First-principles data

[optB88-vdW on rev-vdW-DF2 geometries] bare (110) surface of RuAl, ordered monolayer of the phosphonic acid C11H26NO3P (R-PO(OH)2 → RPO3H* + ½ H2, R = 11-aminoundecyl), molecular coverage 3.19 nm⁻², 2 per periodic cell (remark: not checked against measurements; r2SCAN+rVV10's magnetism here may be an artefact): reaction energy per molecule (from the uncoated surface and the gas, negative if favourable) = -3.45 eV
[LDA] polar orthorhombic (Pca21) HfO2 with Al on 12.5% of the cation sites and compensating vacancies on 3.12% of the O sites, (001) film at -2% biaxial strain, one quasi-random Hf28Al4O62 cell, uniform polarization reversal with oxygen crossing the cation planes, through Pbcm (remark: not checked against measurements; a more distorted form of the stress-free polar phase is lower): switching barrier = 143.9 meV per formula unit, energy of the reversed state relative to the start, with the dopants left in place = 9.5 meV per formula unit, spontaneous polarization (half the charge switched along c) = 82.3 μC/cm²
[LAK on r2SCAN geometries] amorphous In-Ga-Zn oxide (In:Ga:Zn = 1:1:4), O atom (bonded to 2 In and 2 Zn; 2.28 Å from the defect) at an O vacancy holding two H (charge 0; as two H on metals; the missing O was bonded to 1 In, 1 Ga and 2 Zn; nearest metals Ga at 1.8 Å, Zn at 2.1 Å, In at 2.4 Å, Zn at 2.6 Å and Ga at 3.3 Å) (remark: such values missed their lab check; a learned potential made the glass): quadrupole coupling C_Q of ¹⁷O = 2.35 MHz
[HSE] rutile GeO2 [P42/mnm], C on O's site, with the pure elements as reservoirs (remark: an unsure finite-size correction; not checked against measurements): formation energy with Fermi level at valence band top (charge +6) = -2.92 eV
[ωB97M-V/SMD//B3LYP-D4] Si-O bond breaking by H2O, with assistance from H3PO4, in the water-solvated Si(OSiH3)2F-OSiH3 cluster model of SiO2, associative pathway, 3 additional explicit waters, etchant concentration 1 mol/L (remark: this method missed its lab check; the change with temperature is unreliable): log10 of the Eyring rate per bond in s⁻¹ (80 °C, 1 mol/L of etchant) = 1.8, log10 of the Eyring rate per bond in s⁻¹ (160 °C, 1 mol/L of etchant) = 1.6
[HSE] Al8SbAs7 [F-43m], bromine dopant on an arsenic site, ordered alloy, 24g site, CN = 4 (Al), mean bond 2.47 Å: transition level above valence band (+2/0) = 1.13 eV, transition level below conduction band (+2/0) = 0.53 eV
[HSE06 on r2SCAN geometries] Ga-Zn-O in the amorphous phase (Ga:Zn at. ratio 2:1), O atom (bonded to 2 Ga and 1 Zn; 2.74 Å from the defect) at an O vacancy (charge 0; the missing O was bonded to 2 Ga and 1 Zn; nearest metals Ga at 1.4 Å, Ga at 1.7 Å, Zn at 2.3 Å, Ga at 3.1 Å and Ga at 3.1 Å) (remark: such values missed their lab check; a learned potential made the glass): quadrupole coupling C_Q of ¹⁷O = 6.04 MHz
[PBEsol on rescaled r2SCAN geometries] Ru [P63/mmc], Ta_Ru-O_i pair, 96 atoms in the defect-free supercell (remark: not checked against measurements): binding energy (of the most stable configuration found, positive if they attract) = 0.572 eV
[r²SCAN] amorphous In-Ga oxide (In:Ga = 1:2), O atom (bonded to 2 In and 2 Ga; 2.75 Å from the defect) at interstitial H (charge +1; as a hydroxyl; nearest metals Ga at 2.4 Å, Ga at 2.5 Å, In at 2.5 Å, Ga at 2.6 Å and In at 2.8 Å) (remark: such values missed their lab check; a learned potential made the glass): quadrupole coupling C_Q of ¹⁷O = 2.84 MHz, field-gradient asymmetry η = 0.53
[rev-vdW-DF2] the reaction Ir(acac)3* → Ir(acac)2* + acac* on Ir(111) precovered with 7.4 Si per nm², 1.61 nm² cell, acac: acetylacetonate (remark: this method missed its lab check on clean surfaces' barriers; DFT didn't follow the whole path): activation barrier from the adsorbed reactant = 1.41 eV, energy of the transition state relative to the gas-phase reactant = -0.73 eV
[r2SCAN+rVV10//rev-vdW-DF2] Al(N(CH3)2)Cp adsorbed on Al-terminated D023-ZrAl3(110) (remark: the same calculation in rev-vdW-DF2 missed its lab check): formation energy (against Al(s), CH4(g), NH3(g) and H2(g)) = 6.22 eV
[binary-encounter-Bethe (BEB) theory on Hartree-Fock orbitals with an ωB97M-V threshold] gaseous AsMe2(NiPr2), name: (diisopropylamino)dimethylarsine (remark: not checked against measurements): electron energy at the peak of the ionization cross section = 72 eV
[rev-vdW-DF2] α-cristobalite SiO2(101) with 4.9 single silanols per nm², band of the Zr-O stretch of OH bonded to Zr (one mode per cell) at the reacting site after the step Zr-O-H* + Hf(NMe2)4 → Zr-O-Hf(NMe2)3* + HNMe2 (earlier: ZrCl4 binds at O-H and loses Cl as HCl, then H2O replaces the grafted group's Cl with OH, releasing HCl (three times)), 1.6 nm² cell (remark: such values missed their lab check in r2SCAN+rVV10; the product may have lower forms; less sure, as it couples to atoms that were held): harmonic wavenumber = 610 cm-1
[r²SCAN] 4H-SiC, gold in an interstitial position, 4H polytype, charge +1, on the Si site with 4 C at 1.89 to 1.90 Å, atom: C with 3 Si at 1.80 to 1.82 Å and 1 Au at 2.05 Å, 2.1 Å from the defect: Bader charge of C (ground state) = -2.37 e, change in the Bader charge of C (from the perfect crystal) = 0.36 e
[r2SCAN+rVV10] single Hf adatom at a square-microfacet (A-type) step on the Os(0001) surface: energy at the step's foot relative to the terrace = -1.552 eV
[HSE] gallium aluminum arsenide Ga7AlAs8 [F-43m], gold in an interstitial position, atomically ordered alloy (remark: a lower state may be missing; this method missed its lab check): highest stable charge = 1 e, lowest stable charge = -1 e